Calculated properties

Within r²SCAN, amorphous In66Si26Ga8 oxide (remark: a learned potential made the glass) is found to have a static dielectric constant of 11.5.
amorphous P12Ga8Se80 was studied in r²SCAN (remark: a learned potential made the glass), where its static dielectric constant equals 12.4.